Calculated properties

NbSn2 (Fddd) / hybrid DFT (HSE06) / ΔE_f: -0.18 eV/atom
Sc4TaN5 (No. 71) / vdW-DF2 / ΔE_f: -1.85 eV/atom